compound	system	method	remark	thermochemical threshold energy at 0 K [eV]
gas-phase ion-pair formation e⁻ + Rh(CO)(CNMe) → Rh(CO)⁺ + CNMe⁻ (as loosely held pieces) + e⁻	CNMe: methyl isocyanide	PBE0-D3(BJ)//ωB97X-D3(BJ)	not checked against measurements	9.98
the gas-phase ion-pair formation e⁻ + GeMe2(iPr) → GeMe(iPr)⁺ + CH3⁻ + e⁻	-	B2GP-PLYP-D3(BJ)//ωB97X-D3(BJ)	not checked against measurements	9.63
electron-impact polar dissociation of RuCl gas to Cl⁻ + Ru⁺	-	B2GP-PLYP-D3(BJ)//ωB97X-D3(BJ)	not checked against measurements; an atom's spin-orbit lowering may be too small	7.31
the gas-phase ion-pair formation e⁻ + Se(CF3)Cl → Se(CF3)⁺ + Cl⁻ + e⁻	-	r²SCAN-D4//ωB97X-D3(BJ)	not checked against measurements	8.94
gas-phase dissociative electron attachment e⁻ + Si(NMe2)(OEt) → Si(OEt)⁻ + NMe2	-	B2GP-PLYP-D3(BJ)//ωB97X-D3(BJ)	not checked against measurements	3.58
gas-phase dissociative ionization e⁻ + WO2H(OiPr) → WO2(OiPr) + H⁺ + 2 e⁻	-	PBE0-D3(BJ)//ωB97X-D3(BJ)	not checked against measurements	17.00
gas-phase dissociative electron attachment e⁻ + Si(OMe)2(OtBu) → Si(OMe)2 + OtBu⁻	-	r²SCAN-D4//ωB97X-D3(BJ)	not checked against measurements	1.28
negative-ion formation pathway Ir(NH2) + e⁻ → NH2⁻ + Ir in the gas phase	-	CCSD(T)//ωB97X-D3(BJ)	not checked against measurements	2.38
gas-phase dissociative electron attachment e⁻ + MgH(NEtMe) → MgH + NEtMe⁻	-	B2GP-PLYP-D3(BJ)//ωB97X-D3(BJ)	not checked against measurements	2.41
the gas-phase dissociative ionization e⁻ + Mo(C4H6)(CO) → Mo(CO) + 1,3-C4H6⁺ + 2 e⁻	ligand: butadiene	B2GP-PLYP-D3(BJ)//ωB97X-D3(BJ)	not checked against measurements	12.17
gas-phase DEA channel CF3CF=CH2 + e⁻ → CF3CFCH⁻ + H	parent molecule: 2,3,3,3-tetrafluoropropene	CCSD(T)//ωB97X-D3(BJ)	not checked against measurements	2.65
gas-phase electron-impact dissociative ionization Rh(O2CH) + e⁻ → Rh⁺ + O2CH + 2e⁻	-	r²SCAN-D4//ωB97X-D3(BJ)	not checked against measurements; an atom's spin-orbit lowering may be too small	11.20
the gas-phase dissociative ionization e⁻ + SiMe2(SiH3) → SiMe(SiH3)⁺ + CH3 + 2 e⁻	-	CCSD(T)//ωB97X-D3(BJ)	not checked against measurements	10.55
gas-phase dissociative electron attachment e⁻ + Ni(CO)2(py) → Ni(CO)(py)⁻ + CO	py: pyridine	B2GP-PLYP-D3(BJ)//ωB97X-D3(BJ)	not checked against measurements; the double hybrid and the other functionals disagree; spin-contaminated; an electronic state is unsure	3.03
the gas-phase dissociative electron attachment e⁻ + SeH(CF3) → Se(CF3)⁻ + H	-	PBE0-D3(BJ)//ωB97X-D3(BJ)	not checked against measurements	0.37
gas-phase ion-pair dissociation e⁻ + NFCl2 → NFCl⁺ + Cl⁻ + e⁻	-	ωB97M-V//ωB97X-D3(BJ)	not checked against measurements	8.58
the gas-phase dissociative electron attachment e⁻ + AlH2I → AlHI⁻ + H	-	CCSD(T)//ωB97X-D3(BJ)	not checked against measurements	1.60
the gas-phase dissociative electron attachment e⁻ + Ti(vinyl)Cl3 → TiCl3 + C2H3⁻	-	r²SCAN-D4//ωB97X-D3(BJ)	not checked against measurements	2.16
gas-phase ion-pair formation e⁻ + TiCl3(OPh) → TiCl3⁻ + OPh⁺ + e⁻	-	B2GP-PLYP-D3(BJ)//ωB97X-D3(BJ)	not checked against measurements	10.09
CF2Cl⁺ formation from gas-phase CF2ClI (e⁻ + CF2ClI → CF2Cl⁺ + I + 2e⁻)	-	ωB97M-V//ωB97X-D3(BJ)	-	10.42
gas-phase ion-pair formation e⁻ + BH3(py) → BH2(py)⁺ + H⁻ + e⁻	py: pyridine	CCSD(T)//ωB97X-D3(BJ)	not checked against measurements	8.32
gas-phase dissociative electron attachment e⁻ + GeCl3(dmp) → GeCl2(dmp)⁻ (rearranged) + Cl	dmp: 3-dimethylaminopropyl	ωB97M-V//ωB97X-D3(BJ)	not checked against measurements	1.18
gas-phase EI fragmentation of Ru(allyl) giving Ru⁺ + allyl• + 2e⁻	-	ωB97M-V//ωB97X-D3(BJ)	not checked against measurements; unsure, as CCSD(T) disagrees; an atom's spin-orbit lowering may be too small	9.66
dissociative ionization of gaseous WCl3(OH) by electron impact to give WCl3 + OH⁺ + 2 e⁻	-	PBE0-D3(BJ)//ωB97X-D3(BJ)	not checked against measurements	17.04
the gas-phase dissociative electron attachment e⁻ + AlCl3(AsH3) → AlCl2(AsH3)⁻ (as loosely held pieces) + Cl	-	CCSD(T)//ωB97X-D3(BJ)	not checked against measurements	3.12
GeI3⁻ + H dissociation channel of electron attachment to an isolated GeHI3 molecule	-	PBE0-D3(BJ)//ωB97X-D3(BJ)	not checked against measurements	-0.87
the gas-phase dissociative ionization e⁻ + CrOF3 → CrF3⁺ + O + 2 e⁻	-	ωB97M-V//ωB97X-D3(BJ)	not checked against measurements; unsure, as CCSD(T) disagrees	14.85
gas-phase electron-impact dissociative ionization IrF3 + e⁻ → F⁺ + IrF2 + 2e⁻	-	CCSD(T)//ωB97X-D3(BJ)	not checked against measurements	20.40
dissociative electron attachment to gas-phase Cu(N2) giving Cu⁻ + N2	-	CCSD(T)//ωB97X-D3(BJ)	not checked against measurements	-1.22
gas-phase ion-pair formation e⁻ + MgCl(OEt) → Mg(OEt)⁺ + Cl⁻ + e⁻	-	PBE0-D3(BJ)//ωB97X-D3(BJ)	not checked against measurements	8.50
gas-phase ion-pair formation e⁻ + ZnCl(NMe2) → Zn(NMe2)⁺ + Cl⁻ + e⁻	-	B2GP-PLYP-D3(BJ)//ωB97X-D3(BJ)	not checked against measurements	8.27
gas-phase dissociative electron attachment e⁻ + Rh(EtCp)2 → Rh(EtCp) + EtCp⁻	-	r²SCAN-D4//ωB97X-D3(BJ)	not checked against measurements	2.30